DFT results

| crystal | system | method | remark | result |
|---|---|---|---|---|
| amorphous-phase InGaZnO4 | Ga atom (neighbours O at 1.82, 1.86 and 1.87 Å; H at 1.60 Å; nearest metal Ga at 3.14 Å; 1.6 Å from the defect) at an O vacancy holding two H (charge 0; as two H on metals; the missing O was bonded to 1 In, 1 Ga and 1 Zn; nearest metals Ga at 1.8 Å, Zn at 2.2 Å, In at 2.3 Å, Zn at 2.8 Å and Ga at 3.6 Å) | LAK ΔSCF on r2SCAN geometries | not checked against measurements; a learned potential made the glass; includes a lasting rearrangement of the glass | Ga 2p binding energy relative to the average for gallium in the defect-free film 0.28 eV |
| amorphous SiO2 with a surface OH density of 4.1 nm⁻² | band of the bend of OH bonded to Si (mixed with the Si-O stretch of OH bonded to Si; the lower in wavenumber of 2 such; 2 modes per cell) at the reacting site before the step O-H* + O-HfCl3* → (O)2HfCl2* + HCl (earlier: HfCl4 binds at O-H and loses Cl as HCl), 1.5 nm² cell | DFT-PBEsol | such values missed their lab check in r2SCAN+rVV10; one small patch, and a learned potential made the glass | mean harmonic wavenumber weighted by IR intensity 871 cm⁻¹ |
| amorphous HfO2 | reaction Hf-O + HF → Hf-F + H-O of one molecule with one Hf-O bond, at one 1.92 Å bond picked for a low transition state and for a low product, with the attacked Hf bonded to 7 O, and the leaving O to 2 Hf at an angle of 113° to the bond | PBE0-D3(BJ) on r2SCAN+rVV10 geometries | the same calculation in r2SCAN+rVV10 missed its lab check on reaction energies; a learned potential made the glass; other bonds change too; the search is unsure in glasses with a metal; the molecule falls apart with no barrier; the attacked bond doesn't fully break | ΔE_rxn (vs. free molecule + empty glass, negative = favourable) -1.54 eV |
| dissociation of adsorbed 1,3-cyclohexadiene into adsorbed cyclo[CH2CHCHCHCHCH] and adsorbed H on Ru(0001) | chd: 1,3-cyclohexadiene | RPBE//rev-vdW-DF2 | not checked against measurements | reaction energy at infinite separation of the adsorbed species -0.64 eV |